First-principles data

According to ωB97M-V//r²SCAN+rVV10, the reaction O-Co(EtCp)* + H2O → O-Co(OH)* + EtCpH (co-reactant's ligand exchange; following O-H* + Co(EtCp)2 → O-Co(EtCp)* + EtCpH; the grafted Co is bonded to one O and one OH of the surface) on hydroxylated (101) surface of α-cristobalite SiO2, 4.9 OH nm⁻², all single silanols (1.63 nm² surface cell) (remark: not checked against measurements; its electronic state is in doubt) has an adsorption energy before reaction (negative if bound) of -0.47 eV.
According to RPBE//r²SCAN+rVV10, the reaction SnH4(g) → SnH3* + H* (dissociative adsorption) at two top atoms that face each other across a trough (bare Si and bare Si) on H-terminated Si(110) except at the reaction site (1.25 nm² surface cell) (remark: not checked against measurements) has an adsorption energy before reaction (negative if bound) of 0.14 eV and a reaction energy (from the separated reactants to the product) of -2.11 eV.